FeRhCu2 (space group I-4m2), (100) surface, 3.7 Å film by HSEsol (remark: doubtful) => spin polarisation in the vicinity of the Fermi level -3.56 %
Ti2FeRh5B2 (space group P4/mbm), neutral titanium-site vacancy (V_{Ti}), 40-atom cell by DFT-PBEsol (remark: doubtful) => spin polarisation in the vicinity of the Fermi level -23.97 %, cell spin magnetic moment 16.1 μB
Ti4Ni2O (space group Fd-3m), Pt substituting for Ni, 1 in 8 by DFT-PBEsol (remark: doubtful: the cells may be in different spin or electronic states, so their differences needn't come from the stated change) => spin polarisation in the vicinity of the Fermi level 0.02 %, cell spin magnetic moment 0.583 μB, largest on-site spin moment 0.179 μB
MoFeRhNi (space group I-4m2), (100) surface, 3.6 Å film by DFT-PBEsol (remark: doubtful) => spin polarisation in the vicinity of the Fermi level -7.37 %
CoCuAl5 (space group R3m), (11-20) slab, 4.2 Å film by DFT (r2SCAN) (remark: doubtful) => spin polarisation in the vicinity of the Fermi level -12.42 %
Co2Te2ClBr (space group Pmm2), neutral tellurium-site vacancy (V_{Te}) (site 2 of 2), 24-atom cell by hybrid DFT (HSE06) => spin polarisation in the vicinity of the Fermi level 3.77 %, cell spin magnetic moment 6.442 μB, largest on-site spin moment 2.327 μB
VSnSSe3 (space group Pm), sheet, 2 layers by rVV10 (remark: doubtful) => spin polarisation in the vicinity of the Fermi level 49.69 %
MoVSn2S8 (space group P3m1) by r²SCAN+D3(BJ) (remark: doubtful: the average over energy may be far from the value at the Fermi level itself, and can even change the other way) => spin polarisation in the vicinity of the Fermi level 28.32 %
MnAu12Ag3 (space group P4/mmm) by DFT (LDA) => spin polarisation in the vicinity of the Fermi level -13.98 %, largest on-site spin moment 4.098 μB
L12 MnPt3 by DFT-PBEsol (remark: doubtful) => spin polarisation in the vicinity of the Fermi level 38.51 %
MnCu2In (space group Fm-3m), (110) surface, 6.5 Å film by hybrid DFT (HSE06) => spin polarisation in the vicinity of the Fermi level -3.64 %, largest on-site spin moment 4.521 μB
NbRuCoAg (space group Pmmm), Pt substituting for Ru, 25% Pt by DFT-PBEsol (remark: doubtful: the average over energy may be far from the value at the Fermi level itself, and can even change the other way) => spin polarisation in the vicinity of the Fermi level -23.69 %
MnAuAg (space group I4mm), (110) slab, 11.7 Å film by DFT-PBEsol (remark: doubtful) => spin polarisation in the vicinity of the Fermi level -25.89 %
Co3PtNi2, slab cut parallel to the (001) plane, about 10 Å thick, with Fe for the outermost Co by DFT (r2SCAN) (remark: doubtful) => spin polarisation in the vicinity of the Fermi level -69.08 %
Pt4NiAu (space group P4/mmm) by HSEsol (remark: doubtful) => spin polarisation in the vicinity of the Fermi level -20.61 %
Gd2Au2Sn (space group P4/mbm), (100) slab, 3.9 Å film by DFT-PBEsol => spin polarisation in the vicinity of the Fermi level -41.99 %, largest on-site spin moment 6.967 μB
YbMn2Ge2 (space group I4/mmm), (100) surface, 7.8 Å film by DFT-PBEsol => spin polarisation in the vicinity of the Fermi level -32.80 %, largest on-site spin moment 2.718 μB
Eu3Bi2S4F4 (space group I4/mmm), atomically thin sheet, 1 layer by rVV10 => spin polarisation in the vicinity of the Fermi level 92.12 %, largest on-site spin moment 6.657 μB
Ta3MoVSe10 (space group R3m) by r²SCAN+rVV10 (remark: doubtful) => spin polarisation in the vicinity of the Fermi level -10.63 %
CoCu2Al3 (space group P3m1), (11-20) slab, 6.8 Å film by DFT (r2SCAN) (remark: doubtful) => spin polarisation in the vicinity of the Fermi level -8.43 %
HfTi2Al2, (100) film, about 7 Å thick (on the ordered crystal's own axes), with Mg for the outermost Al by HSE12s => spin polarisation in the vicinity of the Fermi level 13.86 %, largest on-site spin moment 1.383 μB
α-Cu3V2O8 (space group P-1), Mo substituting for V, 1 in 4 by DFT-PBEsol (remark: doubtful: the cells may be in different spin or electronic states, so their differences needn't come from the stated change) => spin polarisation in the vicinity of the Fermi level -40.56 %, cell spin magnetic moment 2.996 μB
CrMn5Fe2 (space group I4/mmm) by r²SCAN+rVV10 (remark: doubtful) => spin polarisation in the vicinity of the Fermi level -33.87 %, largest on-site spin moment 3.524 μB
CaZrMn4Si4 (space group P4/mmm) by DFT (r2SCAN) (remark: doubtful: the average over energy may be far from the value at the Fermi level itself, and can even change the other way) => spin polarisation in the vicinity of the Fermi level -30.15 %
NpTe (space group Fm-3m), (110) surface, 10.8 Å film by hybrid DFT (HSE06) => spin polarisation in the vicinity of the Fermi level 38.04 %, largest on-site spin moment 3.981 μB
YbNi5 (space group P6/mmm), Fe substituting for Ni (8-fold site), 1 in 30 by DFT-PBEsol => spin polarisation in the vicinity of the Fermi level -41.72 %, largest on-site spin moment 2.575 μB
U2Ni2In (space group P4/mbm), magnesium atom occupying an indium lattice site (Mg_{In}), 1 in 6 by DFT-PBEsol (remark: doubtful: the average over energy may be far from the value at the Fermi level itself, and can even change the other way) => spin polarisation in the vicinity of the Fermi level 50.75 %
LaMnOTe2 (space group C2/m), antimony atom occupying a tellurium lattice site (Sb_{Te}) (3-fold site), 1 in 12 by r²SCAN+rVV10 (remark: not the ground state; doubtful: the average over energy may be far from the value at the Fermi level itself, and can even change the other way) => spin polarisation in the vicinity of the Fermi level 66.28 %
BaLaFeNbO6 (space group I-4) by DFT (r2SCAN) => spin polarisation in the vicinity of the Fermi level -99.75 %
VAl5 (space group P6_322), (10-10) slab, 4.2 Å film by r²SCAN+D3(BJ) (remark: doubtful) => spin polarisation in the vicinity of the Fermi level 5.29 %
Co3CuAl2 (space group P4mm), (110) slab, 3.9 Å film by HISS (remark: doubtful) => spin polarisation in the vicinity of the Fermi level 54.44 %
CoAgCu4 (space group P4mm), (110) slab, 5.5 Å film by r²SCAN+rVV10 (remark: doubtful) => spin polarisation in the vicinity of the Fermi level -9.70 %